Calculated properties

PBEsol+DMFT predicts that CaCuO2 in P4/mmm (+3.6% shear strain between [001] and [100]) has a largest screened d-shell local moment in the paramagnetic phase of 0.217 Bohr magnetons, a maximum short-time (τ = 0) d-shell moment of 0.789 Bohr magnetons and a m*/m_band of 1.975. PBEsol+DMFT predicts that BiFeO4 in I41md, tetragonal has a largest screened d-shell local moment in the paramagnetic phase of 3.665 Bohr magnetons and a maximum short-time (τ = 0) d-shell moment of 3.820 Bohr magnetons.